Task: estimate the revTPSS result for α-WB.
Answer: density of electronic states g(E) within roughly 0.2 eV on either side of the Fermi level 0.296 states/eV per atom